DFT results

Q: What does r2SCAN+D3(BJ) give for TaMoSSe3 in P3m1, No. 156?
A: The lattice parameter along the a axis is 3.343 Å, the unit cell dimension c is 12.78 Å, the volumetric mass density is 7.328 g/cm^3 and the mean nearest-neighbour distance is 2.519 Å.